We ran r2SCAN+rVV10 on the etch step (*Si)SiF3 → *SiF + SiF2(g) (SiF2 leaving; once the site has reacted with 2 HF) on H/Si(110) at a coverage of one H on every top-layer Si atom (1.25 nm² cell) (remark: may include the relief of strain in an etched pit) and found that its ZPE correction to ΔE to the separated products is -0.09 eV.
When the reaction H* + H* → H2(g) (recombinative desorption) at two bonded surface atoms (C-H and C-H) on H-covered diamond(110) (1.07 nm² cell) is calculated with r2SCAN+rVV10, the ΔE_ZPE of the reaction, with the products at infinite separation is -0.44 eV.
We ran r2SCAN+rVV10 on the reaction Ga-O + HBr → Ga-Br + H-O of one molecule with one Ga-O bond in amorphous phase of Ga2O3 (at one 1.96 Å bond picked for a low transition state, with the attacked Ga bonded to 5 O, and the leaving O to 3 Ga at angles of 95° and 106° to the bond) (remark: a learned potential made the glass; other bonds change too; the molecule falls apart with no barrier; includes a lasting rearrangement of the glass) and found that its ZPE(products) − ZPE(free reactant molecule) − ZPE(empty glass) is 0.16 eV.
When the ligand transfer F* + CCl4 → Cl* + CFCl3, which hands Cl to a top Hf atom (originally bonded to 5 F and 3 O) on fluorinated monoclinic HfO2(-111), with 18.3 F per nm² (1.31 nm² cell) is calculated with r2SCAN+rVV10 (remark: other bonds change too; the product has a lower form; the starting site has a lower form; the surface is metastable, as it has a lower form), the zero-point correction to ΔEr, non-interacting reactants to non-interacting products is 0.02 eV.
When the reaction Si-O + H2S → Si-SH + H-O of one molecule with one Si-O bond in H-free amorphous silicon oxycarbide with 9 at.% C (Si42C10O64 model) (at one 1.66 Å bond picked as typical, with the attacked Si bonded to 3 O and 1 C, and the leaving O to 2 Si at an angle of 129° to the bond) is calculated with r2SCAN+rVV10 (remark: the glass is a bond-switching model; other bonds change too), the ZPE(products) − ZPE(free reactant molecule) − ZPE(empty glass) is 0.17 eV.
We ran r2SCAN+rVV10 on the reaction La-O + NH3 → La-NH2 + H-O of one molecule with one La-O bond in amorphous phase of La2O3 (at one 2.34 Å bond picked as typical, with the attacked La bonded to 7 O, and the leaving O to 4 La at angles of 96°, 102° and 102° to the bond) (remark: a learned potential made the glass; other bonds change too; the attacked bond doesn't fully break) and found that its ZPE(products) − ZPE(free reactant molecule) − ZPE(empty glass) is 0.04 eV.
We ran r2SCAN+rVV10 on the etch step (*As)2(*AsBr)GaBr → the surface without it + GaBr(g) (GaBr leaving; once the site has reacted with 1 Br2) on bare GaAs(110) (1.35 nm² cell) and found that its ZPE correction to ΔE to the separated products is -0.05 eV.
We ran r2SCAN+rVV10 on the reaction Ta-O + CH3OH → Ta-OCH3 + H-O of one molecule with one Ta-O bond in amorphous phase of Ta2O5 (at one 1.84 Å bond picked as typical, with the attacked Ta bonded to 6 O, and the leaving O to 2 Ta at an angle of 145° to the bond) (remark: a learned potential made the glass; other bonds change too; the attacked bond doesn't fully break; includes a lasting rearrangement of the glass) and found that its ZPE(products) − ZPE(free reactant molecule) − ZPE(empty glass) is 0.12 eV.
When the reaction Y-O + HBr → Y-Br + H-O of one molecule with one Y-O bond in amorphous phase of Y2O3 (at one 2.28 Å bond picked for a low transition state and for a low product, with the attacked Y bonded to 5 O, and the leaving O to 4 Y at angles of 92°, 92° and 132° to the bond) is calculated with r2SCAN+rVV10 (remark: a learned potential made the glass; other bonds change too; the molecule falls apart with no barrier; the attacked bond doesn't fully break; includes a lasting rearrangement of the glass), the ZPE(products) − ZPE(free reactant molecule) − ZPE(empty glass) is 0.16 eV.
When the etch step *AlF3 + *O + HF(g) + HF(g) → *AlF3-F + *O-H + HF(g), where F is shared with Al (HF splitting its H-F bond over AlF3 and O, with a second HF as the proton's relay) on fluorinated α-Al2O3(1-102), with 8.2 terminal F and 8.2 bridging F per nm² (1.22 nm² cell) is calculated with r2SCAN+rVV10 (remark: the surface is metastable, as it has a lower form), the zero-point correction to ΔEr, non-interacting reactants to non-interacting products is 0.15 eV.
When the etch step (*N)2(*NH)Si(NH2) + HF(g) + H2O(g) → (*N)2(*NH)SiF + H2O(g) + NH3(g) (HF replacing NH2, with H2O as the proton's relay) on amorphous Si3N4 surface terminated with 4.3 NH2 and 4.3 NH per nm² (at the Si that starts bonded to N at 1.71, N at 1.71, N at 1.81 and N at 1.85 Å, whose 1.71 Å bond breaks, 1.16 nm² cell) is calculated with r2SCAN+rVV10 (remark: its edge-sharing tetrahedra may be unusually reactive; one patch of a glass that a learned potential made; one site of one small amorphous model; the surface is metastable, as it has a lower form), the ZPVE term in ΔEr (sep. reactants → sep. products) is 0.03 eV.
When the etch step (*Ge)(*Si)GeCl2 + Cl(g) → (*Ge)GeCl3 + *Si• (Cl• breaking the Ge-Si back bond, from the Ge side; once the site has reacted with 1 Cl2) on Si0.5Ge0.5(100)-(2×1), with one Cl on each dimer atom (at a site where one Ge atom starts bonded to Cl at 2.18, Cl at 2.27, Si at 2.44, Ge at 2.53 Å, 1.22 nm² cell) is calculated with r2SCAN+rVV10 (remark: includes the strain of a crowded layer; one random arrangement of the alloy; the path was followed in a higher electronic state; without the halogen atom's spin-orbit coupling), the ZPVE correction to ΔE_rxn (product relative to separated reactants) is 0.04 eV.